DFT results

r²SCAN predicts that a (100)-oriented surface of SbZr₃ (I4̄) (Zr-terminated, with Sb beneath) has a displacement of surface zirconium atoms away from the middle of the slab of -0.23 angstrom. r2SCAN+rVV10 predicts that alpha-GeSe (Pnma) has a calculated band-gap energy of 1.03 eV. Measurements on GeSe (Pnma) find a band gap of 1.16 eV (orthorhombic).